Computed values

Within HSE06 at r2SCAN's lattice, the complex formed by a Mg dopant on an In site and a Be dopant on an In site (Mg<sub>In</sub>–Be<sub>In</sub>) in ZB InP (charge 0, Cs symmetry) (remark: the defect has a further local mode, which wasn't calculated; further local modes may be missing) is found to have an average distance between the defect Be and its 4 neighbouring P atoms in a supercell of 64 lattice sites sampled at a single k-point of 2.205 Å and an average distance between the defect Mg and its 3 neighbouring P atoms in a supercell of 64 lattice sites sampled at a single k-point of 2.480 Å.